[PBEsol on HSE06 geometries] AsGa, gallium–arsenic divacancy, charge -1, spin 1/2, about Cs symmetry (remark: this charge is never the stable one): total spin-up minus spin-down population of the As atoms = 0.31 electrons, total spin-up minus spin-down population of the Ga atoms = 0.69 electrons
[r2SCAN on HSE06 geometries] alpha-quartz O₂Si (No. 154), pair made of fluorine substituting for oxygen and arsenic substituting for silicon, charge +1, spin 1/2, about C1 symmetry (remark: this charge is never the stable one): total spin-up minus spin-down population of the As atoms = 0.39 electrons, total spin-up minus spin-down population of the F atoms = 0.00 electrons, total spin-up minus spin-down population of the O atoms = 0.61 electrons, total spin-up minus spin-down population of the Si atoms = 0.01 electrons
[DFT-HSE06] OZn, arsenic substituting for oxygen, charge +1, spin 1, about C1 symmetry: total spin-up minus spin-down population of the As atoms = 1.12 electrons, total spin-up minus spin-down population of the O atoms = 0.54 electrons, total spin-up minus spin-down population of the Zn atoms = 0.34 electrons
[DD-PBE0 on HSE06 geometries] Si, arsenic-vacancy complex, charge 0, spin 1/2, about Cs symmetry: total spin-up minus spin-down population of the As atoms = 0.01 electrons, total spin-up minus spin-down population of the Si atoms = 0.99 electrons
[DFT-HSE06] β-Si3N4 (P63/m), As on N's site, charge +1, spin 1/2, on the N site with 3 Si at a mean 1.73 Å, about C3h symmetry (remark: this charge is never the stable one): total spin-up minus spin-down population of the As atoms = 0.61 electrons, total spin-up minus spin-down population of the N atoms = 0.34 electrons, total spin-up minus spin-down population of the Si atoms = 0.05 electrons
[PBEsol on HSE06 geometries] 4H-CSi, pair made of oxygen substituting for carbon and arsenic substituting for silicon, 4H polytype, charge +2, spin 1/2, on the hexagonal site of C and the quasi-cubic site of Si, about Cs symmetry: total spin-up minus spin-down population of the As atoms = 0.39 electrons, total spin-up minus spin-down population of the C atoms = 0.35 electrons, total spin-up minus spin-down population of the O atoms = 0.11 electrons, total spin-up minus spin-down population of the Si atoms = 0.16 electrons
[PBEsol on HSE06 geometries] monoclinic ZrO2 (P21/c), As on Zr's site, charge -2, spin 1/2, about C1 symmetry (remark: this charge is never the stable one): total spin-up minus spin-down population of the As atoms = 0.51 electrons, total spin-up minus spin-down population of the O atoms = 0.34 electrons, total spin-up minus spin-down population of the Zr atoms = 0.15 electrons
[PBEsol on HSE06 geometries] GaN, arsenic substituting for nitrogen, charge +1, spin 1/2, about C1 symmetry: total spin-up minus spin-down population of the As atoms = 0.27 electrons, total spin-up minus spin-down population of the Ga atoms = 0.11 electrons, total spin-up minus spin-down population of the N atoms = 0.62 electrons